DFT results

| Crystal | Space group | System | Theory | Remark | Result |
|---|---|---|---|---|---|
| Ni5SiP | P4/mmm, tetragonal | - | PET-OMat-S (machine-learned potential) | - | bulk modulus 205 GPa |
| TiZrS2Se2 | P-3m1 | at 6 GPa | r2SCAN+D3(BJ) | - | lattice constant a 3.516 Å; cell parameter along the c axis 11.13 Å; mass density 5.032 g/cm³; average nearest-neighbour interatomic distance 2.521 Å; average nearest-neighbor distance at the 6-coordinate Zr site 2.520 Å |
| antiperovskite Mn3ZnN | Pm-3m | - | r2SCAN | - | formation energy per atom -0.38 eV atom⁻¹ |
| Cd2MnS3 | P63mc | +2% biaxial strain in the (11-20) plane | HSE06 | not the ground state | net magnetization 0.83 Bohr magnetons per atom |
| ordered AgI0.5Cl0.5 | P4/mmm, tetragonal | - | HSE06 | doubtful: it includes the strain energy of another functional's geometry | alloy formation enthalpy from the Fm-3m parent compounds AgCl and AgI 18.88 meV/atom |
| CsRb2InBr3Cl | Pm, monoclinic | +1.6% biaxial strain in the (001) plane, other dimensions held | HSE06 | - | calculated VBM–CBM gap 4.12 eV |
| ordered Hf0.75Ti0.25P | P3m1, trigonal | - | r2SCAN | without LO-TO splitting | highest phonon wavenumber at q = 0 (without LO–TO splitting) 389 cm^-1 |
| AuIn3As2Te2 | P-4m2, tetragonal | +6.75% shear strain between [110] and [001] | PET-OMat-S (machine-learned potential) | - | E_strained − E_unstrained 11.70 meV/atom; stress in shear 1.669 GPa |